First-principles data

We ran r²SCAN on monoclinic TaPuO$_{4}$ [P2/c, No. 13] and found that its electron effective mass m$_{n}$* (density of states) is 17 m₀, its N$_{c}$ at 300 K is 1.7e+21 cm^-3, its separation between the lowest conduction band and the next one of the same spin is 0.02 eV, its m$_{h}$ is 36 m₀, its hole DOS effective mass is 16 m₀ and its effective DOS N$_{v}$ (T = 300 K) is 1.6e+21 cm^-3.
We ran r2SCAN+rVV10 on cubic UPaCs$_{2}$S$_{6}$ [Fm$\bar{3}$m, No. 225] and found that its electron effective mass m$_{n}$* (density of states) is 3.1 m₀, its N$_{c}$ at 300 K is 1.4e+20 cm^-3, its separation between the lowest conduction band and the next one of the same spin is 0.01 eV, its m$_{h}$ is 0.63 m₀, its hole DOS effective mass is 3.1 m₀ and its effective DOS N$_{v}$ (T = 300 K) is 1.4e+20 cm^-3.
When tellurite (TeO$_{2}$) is calculated with r2SCAN+rVV10, the electron effective mass m$_{n}$* (density of states) is 1.6 m₀, the N$_{c}$ at 300 K is 5e+19 cm^-3, the ΔE to next CB is 0.00 eV, the m$_{h}$ is 1.1 m₀, the hole DOS effective mass is 1.2 m₀ and the effective DOS N$_{v}$ (T = 300 K) is 3.2e+19 cm^-3.
We ran r²SCAN on rhombohedral V$_{2}$PbSr$_{2}$O$_{8}$ [R3m, No. 160] and found that its electron effective mass m$_{n}$* (density of states) is 4.3 m₀, its N$_{c}$ at 300 K is 2.3e+20 cm^-3, its ΔE to next CB is 0.22 eV, its m$_{h}$ is 2.6 m₀, its hole DOS effective mass is 8.1 m₀ and its effective DOS N$_{v}$ (T = 300 K) is 5.8e+20 cm^-3.
We ran r²SCAN on cubic TaCuSr$_{2}$O$_{6}$ [Fm$\bar{3}$m, No. 225] and found that its electron effective mass m$_{n}$* (density of states) is 9.1 m₀, its N$_{c}$ at 300 K is 6.9e+20 cm^-3, its separation between the lowest conduction band and the next one of the same spin is 0.00 eV, its m$_{h}$ is 1.5 m₀, its hole DOS effective mass is 5.4 m₀ and its effective DOS N$_{v}$ (T = 300 K) is 3.2e+20 cm^-3.
We ran r2SCAN+U on MgNiPdO4 [Imma] and found that its electron effective mass m$_{n}$* (density of states) is 2.4 m₀, its N$_{c}$ at 300 K is 9.2e+19 cm^-3, its separation between the lowest conduction band and the next one of the same spin is 0.00 eV, its m$_{h}$ is 2.1 m₀, its hole DOS effective mass is 6.5 m₀ and its effective DOS N$_{v}$ (T = 300 K) is 4.1e+20 cm^-3.
When Bi2TeI [R-3m] is calculated with r2SCAN+rVV10, the electron effective mass m$_{n}$* (density of states) is 0.11 m₀, the N$_{c}$ at 300 K is 9.3e+17 cm^-3, the ΔE to next CB is 0.46 eV, the m$_{h}$ is 0.67 m₀, the hole DOS effective mass is 3.0 m₀ and the effective DOS N$_{v}$ (T = 300 K) is 1.3e+20 cm^-3.
We ran r²SCAN on cubic FeNbLiSi [F$\bar{4}$3m, No. 216] and found that its electron effective mass m$_{n}$* (density of states) is 0.74 m₀, its N$_{c}$ at 300 K is 1.6e+19 cm^-3, its ΔE to next CB is 0.80 eV, its m$_{h}$ is 0.87 m₀, its hole DOS effective mass is 3.6 m₀ and its effective DOS N$_{v}$ (T = 300 K) is 1.7e+20 cm^-3.
We ran r2SCAN+rVV10 on tetragonal TaCu$_{2}$LiSe$_{4}$ [P$\bar{4}$2m, No. 111] and found that its electron effective mass m$_{n}$* (density of states) is 1.6 m₀, its N$_{c}$ at 300 K is 5.1e+19 cm^-3, its ΔE to next CB is 0.72 eV, its m$_{h}$ is 0.81 m₀, its hole DOS effective mass is 2.1 m₀ and its effective DOS N$_{v}$ (T = 300 K) is 7.8e+19 cm^-3.
When monoclinic KCsGeS$_{3}$ [C2/m, No. 12] is calculated with r2SCAN+rVV10, the electron effective mass m$_{n}$* (density of states) is 1.3 m₀, the N$_{c}$ at 300 K is 3.7e+19 cm^-3, the ΔE to next CB is 0.78 eV, the m$_{h}$ is 4.0 m₀, the hole DOS effective mass is 4.8 m₀ and the effective DOS N$_{v}$ (T = 300 K) is 2.6e+20 cm^-3.
We ran r2SCAN+U+rVV10 on triclinic Fe$_{3}$Cs$_{6}$Br$_{14}$ [P1, No. 1] and found that its electron effective mass m$_{n}$* (density of states) is 5.6 m₀, its N$_{c}$ at 300 K is 3.3e+20 cm^-3, its separation between the lowest conduction band and the next one of the same spin is 0.00 eV, its energy separation to the opposite-spin conduction band minimum is 0.65 eV, its m$_{h}$ is 28 m₀ and its hole DOS effective mass is 6.6 m₀.
When orthorhombic Bi$_{2}$CaO$_{5}$ [Pbca, No. 61] is calculated with r²SCAN, the electron effective mass m$_{n}$* (density of states) is 0.59 m₀, the N$_{c}$ at 300 K is 1.1e+19 cm^-3, the ΔE to next CB is 0.05 eV, the m$_{h}$ is 8.0 m₀, the hole DOS effective mass is 7.4 m₀ and the effective DOS N$_{v}$ (T = 300 K) is 5.1e+20 cm^-3.